With r2SCAN, we obtain for TiMnNi₂Pt₂Al₂ in P-4m2 a C11 of 294 GPa, a C12 of 108 GPa, a C13 of 140 GPa, a C33 of 238 GPa, a C44 of 67.9 GPa and a C66 of 0.7 GPa. With r2SCAN, we obtain for Ac(SeO₃)Cl in Pnma a principal EFG component Vzz at the Ac site of 16.5 ×10²¹ V/m², an Ac quadrupolar asymmetry parameter ηQ of 0.88, a principal EFG component Vzz at the Se site of -35.9 ×10²¹ V/m², a Se quadrupolar asymmetry parameter ηQ of 0.15, a principal EFG component Vzz at the Cl site of 3.04 ×10²¹ V/m² and a Cl quadrupolar asymmetry parameter ηQ of 0.38. Calculations on 193Ir Mössbauer spectroscopy of Ba₃IrIn in P2₁/c with r2SCAN yield an isomeric shift of iridium referred to Ir metal of 1.90 mm/s. Calculations on Ca₅YS₆ in C2/m with r2SCAN (remark: metallic, and in good metals electrons carry most of the heat) yield a Pugh ratio (K/G) of 1.43, a longitudinal speed of sound of 6.62 km/s, a transverse elastic wave velocity vt of 3.98 km/s, a Debye sound velocity vD of 4.41 km/s, a Debye temperature θD of 464 K and a glass limit of κ_lat of 1.0 W/m-K. With r2SCAN, we obtain for Cu₂Sn₃ in P6₃/mmc a calculated band gap Eg of 0.00 eV. Calculations on L12 VPd₃ with r2SCAN yield an unscreened plasma energy of the conduction electrons of 3.74 eV, an energy of the lowest plasmon mode of 8.59 eV, a plasmonic quality factor −ε1/ε2 at 633 nm of 0.11, a total solar absorptance of an opaque surface of 36 %, a visible light transmission (VLT) through a 10 nm film of 16 % and a mean interband ε″ (800–2500 nm) of 50. Calculations on Ca2CuO2F2 in I4/mmm with r2SCAN yield an average volume per atom of 12.4 Å^3/atom. Calculations on Ti6Sb2N in P-3m1 with r2SCAN yield an enthalpy of formation of -0.81 eV/atom.